Computed values

## tetragonal Mg2SiO4 (I-42d)
r2SCAN+rVV10 results
remark: doubtful: it includes the strain energy of another functional's geometry
total energy with respect to the Fd-3m structure: 27.28 meV per atom

## tetragonal InCu2 (I4/mmm)
MACE-MPA-0 (machine-learned potential) results
total energy with respect to the Fd-3m structure: 58.47 meV per atom